Calculated properties

* K2PtBr4 in P4/mmm, +2.4% biaxial strain in the (001) plane: DFT-PBE (remark: doubtful) directionally averaged hole effective mass (harmonic mean) 4.479 m_0
* SrAl2ZrO6 in #121: DFT (LDA) directionally averaged hole effective mass (harmonic mean) 0.982 m_0
* 8H-carborundum in #186, [11-20] axis strained uniaxially by +0.75%: GFN1-xTB (tight binding) directionally averaged hole effective mass (harmonic mean) 0.913 m_0, E_strain 0.693 meV/atom, applied uniaxial stress (σ > 0 for tension) 2.616 GPa [measured: unstrained SiC (4H, P63mc): hole mass 1 m_e (density-of-states)]
* Zn3GeO4 in R3m: vdW-DF (remark: doubtful) directionally averaged hole effective mass (harmonic mean) 5.284 m_0
* MgZnGe2O4 in #6: DFT-PBE directionally averaged hole effective mass (harmonic mean) 1.587 m_0
* alpha-Sr3P2O8 in R-3m, -1% uniaxial strain along [11-20]: DFT (r2SCAN) directionally averaged hole effective mass (harmonic mean) 2.074 m_0, E_strain 0.598 meV/atom, applied uniaxial stress (σ > 0 for tension) -1.275 GPa
* Ba2ZrTiO6 in P4mm, -3.6% biaxial strain in the (001) plane: PBEsol+U (remark: doubtful) directionally averaged hole effective mass (harmonic mean) 1.512 m_0
* SnPbSSe in Pm, -0.75% uniaxial strain along [010]: DFT (LDA) (remark: doubtful: the k-points may have missed a band edge, or a crossing of bands) directionally averaged hole effective mass (harmonic mean) 0.292 m_0
* HfSi5N8 in #166, lattice parameters set to GeSi5N8 values: DFT-PBEsol directionally averaged hole effective mass (harmonic mean) 0.637 m_0
* BeZnSnGeP4 in #82, +2.25% [001]/[110] shear strain: DFT-PBEsol directionally averaged hole effective mass (harmonic mean) 0.225 m_0, E_strain 1.980 meV/atom, shear component of the stress tensor 1.441 GPa
* Ga4TeSe2S, two-dimensional (2D) nanosheet: DFT (r2SCAN) directionally averaged hole effective mass (harmonic mean) 0.232 m_0
* TiSiC2 in #186: DFT-PBEsol directionally averaged hole effective mass (harmonic mean) 0.716 m_0
* Mg5Ge3O8 in #8, at 1 GPa: GLLB-SC directionally averaged hole effective mass (harmonic mean) 3.549 m_0
* Al8P7As in Cm, +1% biaxial strain in the (010) plane: DFT-PBEsol (remark: doubtful) directionally averaged hole effective mass (harmonic mean) 0.377 m_0
* Au4Ga4Se6TeS in #38: DFT-PBE directionally averaged hole effective mass (harmonic mean) 0.659 m_0
* barium titanium oxide (BaTiO3) in #38, ε_biax = +2.4% in the (001) plane, all other strains zero: DFT-PBEsol directionally averaged hole effective mass (harmonic mean) 1.237 m_0, E_strain 15.22 meV/atom, average in-plane stress (tensile positive) 7.728 GPa